First-principles data

r2SCAN+D3(BJ) run on Ga3Se2S (P3m1), +0.75% isotropic strain within the (0001) plane finished: electron effective mass m* = 0.20 m0
mTASK run on WMoS3Se, nanosheet finished: electron effective mass m* = 0.37 m0
r2SCAN+D3(BJ) run on C10H8BrSb3O2 (P2_1/m) (remark: doubtful) finished: electron effective mass m* = 2.13 m0
HSE06 run on SiO2 (Cc), strained +1.5% in shear between [010] and [001] finished: electron effective mass m* = 0.57 m0 [measured: SiO2 (amorphous): electron mass = 0.5 m_e (film, tunnelling effective mass, thermally grown thin oxide, Fowler-Nordheim tunnelling)]
optPBE-vdW run on AuC6F5 (Cmcm) finished: electron effective mass m* = 0.96 m0
GLLB-SC run on chalcopyrite CdSiP2, -1.6% [110] uniaxial strain finished: electron effective mass m* = 0.35 m0
mBJ run on BeTe (F-43m), +1.6% biaxial strain in the (111) plane finished: electron effective mass m* = 0.41 m0
TASK run on KAgC2N2 (R-3m), -3% [1-100] uniaxial strain (remark: doubtful) finished: electron effective mass m* = 0.99 m0
PBEsol run on RbLi2BiCl6 (R-3) finished: electron effective mass m* = 0.95 m0
HSE06 run on Ta3NbO10 (Cm) (remark: doubtful) finished: electron effective mass m* = 0.45 m0
r²SCAN run on Cd5S4Se (R3m) finished: electron effective mass m* = 0.14 m0
HSE06 run on Ca3Sc3Sn2TaO14 (P321), at 12 GPa finished: electron effective mass m* = 0.57 m0